| Formula | Symmetry | Case | Theory | Result |
|---|---|---|---|---|
| Y₂ZrO₅ | C2/c, no. 15 | N atom occupying an O lattice site (N_O) (site 3 of 3), site fraction 1/20 | DFT-HSE06 | computed maximum bandgap in the neighbourhood of the Fermi energy 2.747 eV; computed E_gap (HOMO-LUMO) 2.747 eV; total magnetization of the cell 1 Bohr magnetons; largest local magnetic moment (spin contribution) 0.742 Bohr magnetons |
| ordered ZnS₀.₂₅Se₀.₇₅ | Amm2, no. 38 | Al atom occupying a Zn lattice site (Al_Zn) (next to 4 Se), site fraction 1/16 | DFT-HSE06 | computed maximum bandgap in the neighbourhood of the Fermi energy 2.457 eV; computed E_gap (HOMO-LUMO) 0.000 eV |